First-principles data

With transition-state theory on HSE06-D3(BJ)//r²SCAN+rVV10, we obtain for the reaction GeCl2(g) + Cl* → GeCl3* (insertion in a surface bond) at a surface Si atom on (2×1) phase of Cl-capped Si(001) (2.36 nm² cell) (remark: not checked against measurements) a log10 of the barrier-crossing rate in s⁻¹ per vacant site from the gas phase at 400 °C and 1 Torr of -3.1, a log10 of the barrier-crossing rate in s⁻¹ per vacant site from the gas phase at 600 °C and 1 Torr of -2.0, a log10 of the barrier-crossing rate in s⁻¹ per vacant site from the gas phase at 800 °C and 1 Torr of -1.4, a log10 of the barrier-crossing rate in s⁻¹ per vacant site from the gas phase at 1000 °C and 1 Torr of -0.9, a base-10 logarithm of the forward reaction rate constant (s⁻¹) from the adsorbed complex at 400 °C of 4.9 and a base-10 logarithm of the forward reaction rate constant (s⁻¹) from the adsorbed complex at 600 °C of 6.5. Calculations on the ligand transfer O* + SF4 → O-SF3* + F*, which hands F to a top Si atom (originally bonded to 4 O) on amorphous SiO2 at a free-OH density of 1.4 nm⁻² (1.45 nm² cell) with transition-state theory on RPBE//r²SCAN+rVV10 (remark: not checked against measurements; one patch of a glass that a learned potential made; the site is in a strained three-membered ring; the surface is metastable, as it has a lower form) yield a log10 r (r in s⁻¹ per free site) from the gas phase at 1 Torr, 150 °C of -16.7, a log10 r (r in s⁻¹ per free site) from the gas phase at 1 Torr, 250 °C of -13.5 and a log10 r (r in s⁻¹ per free site) from the gas phase at 1 Torr, 350 °C of -11.2. Calculations on the reaction AsH3(g) + Cl* → AsH2* + HCl(g) (exchange with a surface group; the two bonds swap partners) at a surface Ge atom next to Si on (2×1) phase of Cl-capped Si(001) (2.36 nm² cell) with transition-state theory on HSE06-D3(BJ)//r²SCAN+rVV10 with a ωB97M-V cluster correction (remark: not checked against measurements) yield a log10 of the barrier-crossing rate in s⁻¹ per vacant site from the gas phase at 400 °C and 1 Torr of -3.6, a log10 of the barrier-crossing rate in s⁻¹ per vacant site from the gas phase at 600 °C and 1 Torr of -2.1, a log10 of the barrier-crossing rate in s⁻¹ per vacant site from the gas phase at 800 °C and 1 Torr of -1.1 and a log10 of the barrier-crossing rate in s⁻¹ per vacant site from the gas phase at 1000 °C and 1 Torr of -0.4.